compound, functional, remark, activation energy including any defect formation (along [001]) [eV], activation energy including any defect formation (along [1-30]) [eV], activation energy in the easiest direction minus the bulk's [eV], "activation energy in the easiest direction minus the bulk's, plus the segregation energy [eV]"
grain boundary diffusion of Ag along the Σ5 (310)[001] symmetric tilt grain boundary in fcc Cu, DFT-r2SCAN, this method missed its lab check; may depend on the cell's width, 1.56, 1.62, -0.24, -1.03